DFT results

With r²SCAN+rVV10, we obtain for C12H32Cl2CuN4O8 [P-1, No. 2] a mean Bader charge (N) of -1.09 e, a mean Bader charge (H) of 0.09 e, a mean Bader charge (Cu) of 1.00 e, a mean Bader charge (C) of 0.19 e, a mean Bader charge (O) of -1.06 e and a mean Bader charge (Cl) of 3.30 e. With r²SCAN, we obtain for La2Pt3Al4Si2 [Cmmm] a mean Bader charge (La) of 1.58 e, a mean Bader charge (Pt) of -3.22 e, a mean Bader charge (Al) of 1.89 e and a mean Bader charge (Si) of -0.52 e. Calculations on MnIr5 [Cm, No. 8] with r²SCAN yield a mean Bader charge (Mn) of 0.95 e and a mean Bader charge (Ir) of -0.19 e. With r²SCAN, we obtain for Sc3S4 [C2/m, No. 12] a mean Bader charge (Sc) of 1.79 e and a mean Bader charge (S) of -1.34 e. Calculations on BaBiO3 (barium bismuthate) [R3, No. 146] with r²SCAN yield a mean Bader charge (Ba) of 1.59 e, a mean Bader charge (Bi) of 2.21 e and a mean Bader charge (O) of -1.27 e. With r²SCAN, we obtain for ZrFe4Si2 [Pnnm, No. 58] a mean Bader charge (Zr) of 1.64 e, a mean Bader charge (Fe) of -0.06 e and a mean Bader charge (Si) of -0.69 e. Calculations on Y2CuAu [P21/m] with r²SCAN yield a mean Bader charge (Y) of 1.63 e, a mean Bader charge (Cu) of -1.26 e and a mean Bader charge (Au) of -2.00 e. Calculations on MoO3 [Pnma] with r²SCAN yield a mean Bader charge (Mo) of 2.87 e and a mean Bader charge (O) of -0.96 e.